First-principles data

Calculations on Ba2CaO2I2 (I4/mmm) with HSE06 hybrid DFT yield a calculated energy gap of 4.40 eV.

With HSE06 hybrid DFT, we obtain for orthorhombic CsLiPaS3 (Cmcm) a calculated energy gap of 2.31 eV.

Calculations on monoclinic Ca4DyO(BO3)3 (Cm) with HSE06 hybrid DFT (remark: 4f levels left out) yield a calculated energy gap of 6.23 eV.

Calculations on AgCl2F2 (P4/mbm) with HSE06 hybrid DFT yield a calculated energy gap of 2.04 eV.